DFT results

Compound & Symmetry & System & Functional & Remark & Highest optical phonon frequency at Γ [cm^-1] \\
\hline
tetragonal ZnInAlS$_4$ & I$\bar{4}$, No. 82 & -3% equibiaxial strain in (100) & GGA-PBEsol & without LO-TO splitting & 457 \\
WFeCoSi & F-43m & - & PET-OMat-S (machine-learned potential) & without LO-TO splitting & 273 \\
tetragonal La$_2$CuO$_2$ & I4/mmm, No. 139 & - & HSE06 hybrid DFT & without LO-TO splitting & 426 \\
Mg2Pb3S3Se2 & R-3m & +2% biaxial strain in the (10-10) plane & r2SCAN meta-GGA & without LO-TO splitting & 301 \\
triclinic Ge$_4$RuP$_4$ & P1, No. 1 & -3% equibiaxial strain in (001) & r2SCAN meta-GGA & without LO-TO splitting & 439 \\
rhombohedral Sc$_2$InSb & R$\bar{3}$m, No. 166 & - & MACE-MPA-0 (machine-learned potential) & without LO-TO splitting & 209 \\
rhombohedral TlBiTe$_2$ & R3m, No. 160 & - & HSE06 hybrid DFT & without LO-TO splitting & 121 \\
trigonal AgAlSe$_2$ & P3m1, No. 156 & - & MACE-MPA-0+D3(BJ) (machine-learned potential) & without LO-TO splitting & 329 \\
orthorhombic Ti$_4$Pt$_4$Pb$_3$Si & Pmm2, No. 25 & - & PET-OMat-S (machine-learned potential) & without LO-TO splitting & 315 \\
rhombohedral Sc$_2$CdO$_4$ & R3m, No. 160 & - & MACE-MPA-0 (machine-learned potential) & without LO-TO splitting & 572 \\
tetragonal HfCu$_4$ZnAl$_2$ & P4/mmm, No. 123 & - & MACE-MPA-0 (machine-learned potential) & without LO-TO splitting & 276 \\
orthorhombic Sc$_3$InN$_4$ & Pmmm, No. 47 & +1.2% equibiaxial strain in (010) & r2SCAN meta-GGA & without LO-TO splitting & 584 \\